NiCu₂Zn₃ (space group P3̄m1); r2SCAN; calculated energy gap 0.00 eV
Tl₂UF₆ (space group Immm); r2SCAN+U; calculated energy gap 1.89 eV
C₅H₈N₁₀ (space group P2₁); r2SCAN+rVV10; calculated energy gap 3.46 eV
Mg₂TaN₃ (space group C2/m); GW (G₀W₀@r2SCAN); calculated energy gap 2.32 eV
Cs2Co3ScF12 (space group P-1); HSE06; calculated energy gap 1.42 eV
C₂₆H₃₀O₁₀ (space group P1̄); HSE06; calculated energy gap 3.17 eV
La₃Co₄Ge₄ (space group I4̄3m); r2SCAN; calculated energy gap 0.00 eV
Cr2Te2BrCl (space group Pmm2); r2SCAN+rVV10; calculated energy gap 0.00 eV